{"compound": "hydroxyl-terminated α-Al2O3(0001) (15.3 μ-OH/nm²)", "system": "band of the Ru-C stretch of C bonded to O and Ru (one mode per cell) at the reacting site after the step Ru(dmbd)(CO)3 → Ru(dmbd)(CO)2* + CO (dmbd = 2,3-dimethylbutadiene), supercell cross-section 1.4 nm²", "method": "r²SCAN+rVV10", "remark": "the product may have lower forms", "mean bond distance of the stretching bonds [Å]": 1.878, "bond-parallel Cartesian force constant k∥ between the two bonded atoms [eV/Å²]": 11.3}
{"compound": "InP (F-43m) with Hg on 6.25% of the In sites (1.2×10²¹ cm⁻³)", "system": "periodic array of neutral dopants, at the undoped r2SCAN+rVV10 lattice, no spin-orbit coupling", "method": "HSE06 on r²SCAN geometries", "remark": "not checked against measurements", "Fermi level position below the valence band maximum [eV]": 0.256, "depth of the Fermi level below the CBM [eV]": 1.501}
{"compound": "a-InGaZnO4 model prepared by cooling at 3 K/ps", "system": "Ga atom (bonded to 4 O; 3.78 Å from the defect) at interstitial H (charge -1; as H on metal; nearest metals Zn at 1.6 Å, Ga at 1.7 Å, Zn at 3.0 Å, Ga at 3.2 Å and In at 3.3 Å)", "method": "DFT (r2SCAN)", "remark": "not checked against measurements; a learned potential made the glass; usually not the lowest form at this charge; without the cell's charged background, about 0.2 eV higher per unit of positive charge; with the core hole its sign may differ", "initial-state Ga 1s core-level binding energy shift relative to the Ga average in the defect-free film [eV]": -0.33, "initial-state Ga 1s core-level binding energy shift relative to the same atom in the defect-free structure [eV]": -0.18}
{"compound": "reaction SiH3Cl* → SiH2Cl* + H* on Si-terminated CoSi2(111) precovered with 2.7 Me-amd per nm²", "system": "1.49 nm² cell, Me-amd: N,N'-dimethylacetamidinate", "method": "harmonic transition-state theory on r²SCAN+rVV10//rev-vdW-DF2", "remark": "the same calculation in rev-vdW-DF2 missed its lab check on clean surfaces' barriers; the layer has a lower arrangement that the search missed; DFT didn't follow the whole path", "log10 of the forward rate constant in s⁻¹ at 200 °C": 8.4, "log10 of the forward rate constant in s⁻¹ at 300 °C": 9.1, "log10 of the forward rate constant in s⁻¹ at 400 °C": 9.5}
{"compound": "zinc-blende InP", "space_group": "F-43m", "system": "vacancy of P next to interstitial H, charge 0, C2v symmetry, local vibrational mode: the 2nd highest of 3, a bend or wag of H across its bonds to In and In", "method": "DFT (r2SCAN)", "remark": "the cell may be too small; may depend on the cell's size and k-points", "mode kinetic energy fraction on the defect H": 0.99, "tilt of the defect H atom's oscillation direction away from ⟨100⟩ [deg]": 1}
{"compound": "hafnium carbide", "space_group": "Fm-3m", "system": "Ta at an interstitial site", "method": "RPBE on r²SCAN geometries", "remark": "not checked against measurements", "dissolution energy of Ta, referenced to bulk Ta [eV]": 9.45}
{"compound": "ferroelectric orthorhombic hafnium oxide", "system": "N–H complex (N_{O}–H_{i}), charge +1, spin 1/2, on the O site with 3 Hf at a mean 2.10 Å, about C1 symmetry, nucleus: O with 3 Hf at 2.05 to 2.14 Å, 2.88 Å from the atom with the most spin", "method": "PBEsol on HSE06 geometries", "remark": "this charge is never the stable one; the electron may be partly the host's own", "¹⁷O Fermi contact term [MHz]": -2.23, "¹⁷O anisotropic HFCC A_aniso (A∥ = A_iso + 2A_aniso) [MHz]": -5.61, "nuclear quadrupole coupling constant of ¹⁷O [MHz]": 1.03, "integrated spin magnetization in the atom's Voronoi volume [electrons]": 0.036}
{"compound": "reaction Sc(Me-amd)Cp2* → Sc(CH3NC(CH3)NCH2)Cp2* + H* on Sc/Si-terminated ScSi(010) (axes c < a < b)", "system": "Me-amd: N,N'-dimethylacetamidinate", "method": "harmonic transition-state theory on r²SCAN+rVV10//rev-vdW-DF2", "remark": "the same calculation in rev-vdW-DF2 missed its lab check on barriers; an adsorbate's ring lies on the surface, and has nearly left its metal; further bonds break past the saddle", "log10 of the forward rate constant in s⁻¹ at 200 °C": 2.7, "log10 of the forward rate constant in s⁻¹ at 300 °C": 4.6, "log10 of the forward rate constant in s⁻¹ at 400 °C": 5.9, "base-10 logarithm of the per-site reverse rate constant in s⁻¹ at 300 °C and unit coverages": 2.7}
{"compound": "Ni-decorated Σ19 (331)[1-10] symmetric tilt GB in face-centred cubic Cu", "system": "substitutional (Cu replaced), solute loading 0.9 atoms per nm²", "method": "DFT (r2SCAN)", "remark": "the solute's site lies off the boundary plane", "minimum Ni–Cu separation [Å]": 2.43, "Bader charge on the nickel solute [e]": -0.09, "Δδn (normal expansion, relative to clean GB) [Å]": -0.01}
{"compound": "the reaction CH3CH2CH2* → CH3CHCH2* + H* on Si/Ti-terminated C54-TiSi2(131) (axes a < b < c)", "method": "rev-vdW-DF2", "remark": "this method missed its lab check", "ETS − EIS, with the adsorbed reactant as initial state [eV]": 0.64}
{"compound": "fluorinated monoclinic HfO2(-111), with 18.3 F per nm²", "system": "reaction HfBr3* + F* + HBr(g) → HfBr4* + HF(g) at a top Hf atom (originally bonded to 6 F; already out on the surface, 6.3 Å from its lattice site), in a rebuilt form of the surface, 1.31 nm² cell", "method": "ωB97M-V//r²SCAN+rVV10", "remark": "not checked against measurements; a state may be metastable; the surface has many rebuilt forms, and lower ones may exist; the surface is metastable, as it has a lower form", "reaction energy of the ligand's uptake [eV]": 0.50}
{"compound": "amorphous InGaO_x (In/Ga = 2/1)", "system": "O atom (bonded to 3 In and 1 Ga at 1.83 to 2.26 Å) (the lower in coupling of 2 such), no defects, quench #3", "method": "r²SCAN with semicore states", "remark": "such values missed their lab check; a learned potential made the glass", "¹⁷O C_Q [MHz]": -3.37}
{"compound": "amorphous HfO2 layer between (001)-oriented TaN electrodes with an additional 4.8 oxygen atoms per square nanometre", "system": "Hf atom (bonded to 6 O at 1.98 to 2.60 Å; 2.7 Å from the defect's centre; 2.9 Å into the amorphous HfO2 from the electrode's outer plane) at an N vacancy (0.3 Å outside the electrode's outer plane) in a stack", "method": "r²SCAN ΔSCF", "remark": "atoms' shifts narrowly missed their lab check; one small model of the interface; the stack has a lower, rebuilt form; includes a wider rearrangement of the stack; atoms move off their sites; without the defect, a final state screened by an electron from the metal, up to 1 eV under the poorly screened one; a final state screened by an electron from the metal, up to 1 eV under the poorly screened one; the frozen core made Hf's shifts 21% too large in test molecules", "change in the same atom's Hf 4f binding energy on introducing the defect [eV]": -0.10}
{"compound": "gallium nitride", "system": "Mg–F complex (Mg_{Ga}–F_{i}), charge -1, spin 1/2, about Cs symmetry, nucleus: Ga with 4 N at 1.89 to 1.96 Å, 1.89 Å from the atom with the most spin", "method": "hybrid DFT (HSE06)", "remark": "the isotropic part lacks core polarization", "Fermi contact term for ⁶⁹Ga [MHz]": -101, "anisotropic part (A∥ − a_iso)/2 of the ⁶⁹Ga hyperfine interaction [MHz]": 3.13}
{"compound": "cobalt monosilicide", "space_group": "P213", "system": "H at an interstitial site, most favorable position, H surrounded by 3 Co and 3 Si atoms, with respect to H in gaseous H2", "method": "PBEsol on rescaled r²SCAN geometries", "remark": "not checked against measurements", "dissolution energy neglecting zero-point vibrations [eV]": 0.60, "solution energy including r2SCAN zero-point energy [eV]": 0.68}
{"compound": "tungsten", "space_group": "Im-3m", "system": "Br randomly substituted for W, concentration of 3.0 per 100 host sites", "method": "DFT-PBEsol", "typical nearest-neighbour Br–Br separation [Å]": 5.28, "typical distance d(Br–W) to the closest W atom [Å]": 2.66, "typical nearest-neighbour W–W separation [Å]": 2.70}